First-principles data

Q: What does GGA-PBEsol give for Y4Zr3O12 in P-1?
A: The hole mass (harmonic mean over directions) is 1.892 m_e.

Task: estimate the HSE result for Ca2CuAu in Cmmm.
Answer: elastic Debye temperature 200.6 K